formula, space group, case, functional, remark, result, experiment
MoCl3, "Pm-3m, No. 221", 0.5 GPa, DFT (PBEsol), -, average DOS within approximately ±0.2 eV of the Fermi level 1.139 states/eV per atom; ⟨vF⟩ 4.036 10⁵ m/s, -
Ca2In, "P-62m, No. 189", -, HSE06 hybrid DFT, doubtful, average DOS within approximately ±0.2 eV of the Fermi level 0.355 states/eV per atom, -
Pt5Pd2Zn, "I4/mmm, No. 139", (100)-plane biaxial strain: +1.2%, r2SCAN meta-GGA, -, average DOS within approximately ±0.2 eV of the Fermi level 0.945 states/eV per atom; strain energy 2.682 meV atom⁻¹; mean biaxial stress (tension positive) 2.372 GPa, -
MnIr3Al2, "P-3m1, No. 164", 15 GPa, DFT (PBEsol), -, average DOS within approximately ±0.2 eV of the Fermi level 0.331 states/eV per atom; spin polarisation near the Fermi level 96.11 %; maximum atom-resolved spin moment 3.296 μB; magneto-crystalline anisotropy energy per atom (positive values indicate an easy axis) 0.204 meV atom⁻¹; magnetocrystalline anisotropy energy per unit volume (positive values favor an easy axis) 2.573 MJ/m³; orbital magnetic moment μL of the most magnetic species 0.078 μB, -
Lu2CuO4, I4/mmm, on the lattice of Gd2CuO4, r2SCAN meta-GGA, -, average DOS within approximately ±0.2 eV of the Fermi level 0.098 states/eV per atom, -
V5Al2C3, "R-3m, No. 166", [1-100]–[11-20] shear strain: +4.5%, r2SCAN meta-GGA, -, average DOS within approximately ±0.2 eV of the Fermi level 0.497 states/eV per atom; strain energy 10.68 meV atom⁻¹; shearing stress 6.744 GPa, -
LaIrPd, "Imma, No. 74", +4.5% biaxial (001) strain at constant perpendicular cell length, r2SCAN meta-GGA, -, average DOS within approximately ±0.2 eV of the Fermi level 0.658 states/eV per atom; strain energy 67.94 meV atom⁻¹; mean biaxial stress (tension positive) 11.10 GPa, -
Au2CuSb, "P4/mmm, No. 123", lattice fixed to that of Au2CuBi, HSE06 hybrid DFT, doubtful, average DOS within approximately ±0.2 eV of the Fermi level 0.290 states/eV per atom, -
rhodplumsite (Rh3Pb2S2), -, (0001)-plane biaxial strain: -0.8%, DFT (PBEsol), -, average DOS within approximately ±0.2 eV of the Fermi level 0.508 states/eV per atom; strain energy 1.599 meV atom⁻¹; mean biaxial stress (tension positive) -1.766 GPa, -
ordered InSn0.5Ge0.5Se2, "P2/m, No. 10", -, HSE06 hybrid DFT, -, average DOS within approximately ±0.2 eV of the Fermi level 0.359 states/eV per atom, -
3R-Ta2CS2, "R-3m, No. 166", (0001)-plane biaxial strain: +1%, r2SCAN+D3(BJ), -, average DOS within approximately ±0.2 eV of the Fermi level 0.265 states/eV per atom; strain energy 3.408 meV atom⁻¹; mean biaxial stress (tension positive) 3.421 GPa, -
Ta2GaSe2, "R-3m, No. 166", -, rev-vdW-DF2, -, average DOS within approximately ±0.2 eV of the Fermi level 0.448 states/eV per atom, -
UAsTe, "P4/nmm, No. 129", (001)-plane biaxial strain: +4.5%, r2SCAN meta-GGA, -, average DOS within approximately ±0.2 eV of the Fermi level 1.235 states/eV per atom; spin polarisation near the Fermi level 84.42 %; maximum atom-resolved spin moment 2.453 μB; strain energy 38.82 meV atom⁻¹; mean biaxial stress (tension positive) 5.065 GPa, "unstrained UAsTe (I4/mmm): ordered moment = 1.29 μB (for U, neutron diffraction)"
ordered Sn2NTe0.5Se0.5, "P-6m2, No. 187", -, SCAN, doubtful, average DOS within approximately ±0.2 eV of the Fermi level 0.380 states/eV per atom, -
LiHgBi, "Cmcm, No. 63", -, OFR2, -, average DOS within approximately ±0.2 eV of the Fermi level 0.403 states/eV per atom, -
Ni3Sn, "Fm-3m, No. 225", -, DFT (PBEsol), -, average DOS within approximately ±0.2 eV of the Fermi level 0.680 states/eV per atom; ⟨vF⟩ 4.773 10⁵ m/s, -
NiPd2Fe, "P4/mmm, No. 123", -, WC, -, average DOS within approximately ±0.2 eV of the Fermi level 0.805 states/eV per atom; spin polarisation near the Fermi level -62.93 %; maximum atom-resolved spin moment 3.171 μB, -
Hf4TaC5, I4/m, -, DFT (PBEsol), -, average DOS within approximately ±0.2 eV of the Fermi level 0.186 states/eV per atom, -
BaCuSeO6, "P312, No. 149", -, WC, -, average DOS within approximately ±0.2 eV of the Fermi level 0.557 states/eV per atom, -
NbV2C2, "R-3m, No. 166", -, optB88-vdW, -, average DOS within approximately ±0.2 eV of the Fermi level 0.534 states/eV per atom, -
Zr5Mo2, "I4/mmm, No. 139", lattice fixed to that of Nb5Mo2, optB88-vdW, -, average DOS within approximately ±0.2 eV of the Fermi level 1.341 states/eV per atom, -
Ag3Al5, "Cm, No. 8", -, DFT-LDA, -, average DOS within approximately ±0.2 eV of the Fermi level 0.264 states/eV per atom, -
La2Ni3MnGe4, "P-4m2, No. 115", -, MS-B86bl, -, average DOS within approximately ±0.2 eV of the Fermi level 0.586 states/eV per atom; maximum atom-resolved spin moment 3.656 μB, -
HfNi4S4, I-42m, "+1% biaxial strain in the (110) plane, other dimensions held", BLYP, -, average DOS within approximately ±0.2 eV of the Fermi level 0.903 states/eV per atom, -